DFT results

At the HSE06@PBE level, the monoclinic K3GaP2(110) surface [C2/c] (film thickness 14.6 Å) shows an electron affinity of 2.17 eV. According to PBE+D3(BJ), monoclinic ordered BiSbS1.5Te1.5 [Cm] has a calculated band gap of 0.40 eV. According to DFT (PBE), P on a lattice site in trigonal Te [P3121] (substitution level 1/27) (remark: doubtful: the k-mesh, or the interpolation on it, may be too coarse) has a lattice parameter a of 4.573 Å, a unit-cell edge length c of 5.792 Å, an average of the 2 shortest interatomic distances from the doping site of 2.546 Å and a lattice volume change on a per-atom basis of -3.088 %. At the rigid-ion Morse (force field) level, monoclinic ZnSiO3 [C2/m] (remark: doubtful: it relaxed to a cell whose proportions differ from the given one's by over 8%) shows a min. optical phonon freq. at Γ (imag. as negative) of 101.8 cm⁻¹. At the DFT (r2SCAN) level, the (110) surface of NiRu [P4/mmm] (7.2 Å film) shows an avg. NN distance r_NN of 2.485 Å, a slab thickness between the outermost nuclei of 5.327 Å and a shortest interatomic distance d_min of 2.467 Å. At the DFT (PBE) level, monoclinic ordered Hf0.5Ti0.5MoC2 [C2/m] shows a K_0 of 282 GPa. According to PBE+D3, a sheet of Sb2SSeTe [P21/m] (1 layer) has a CBM effective mass of 0.14 m0. At the DFT (PBEsol) level, the hexagonal InC(0001) surface [P63/mmc] (film thickness 12.5 Å) shows a specific surface energy of 0.49 J m⁻². At the optB88-vdW level, neutral interstitial Ge in hexagonal ordered Ba0.5Sr0.5ZnGe [P-6m2] (cell size N_atoms = 24) shows an average DOS within approximately ±0.4 eV of the Fermi level of 0.367 states/eV per atom. According to WC, a slab cut parallel to the (100) plane of SnP (around 12 Å in thickness) has an average DOS within approximately ±0.2 eV of the Fermi level of 0.326 states/eV per atom. According to DFT (PBE), orthorhombic ordered Hf0.5Ti0.5Si2 [Amm2] has a lattice parameter a of 3.617 Å, a unit cell dimension b of 3.612 Å, a unit-cell edge length c of 14.13 Å, a calculated density of 6.093 g/cm³, an avg. NN distance r_NN of 2.537 Å and a shortest interatomic distance d_min of 2.408 Å. According to LAK, trigonal Ba2TiNbS6 [P-3m1] (remark: doubtful: it includes the strain energy of another functional's geometry) has an enthalpy of mixing ΔH_mix from the P63/mmc end members BaTiS3 and BaNbS3 of -17.65 meV per atom.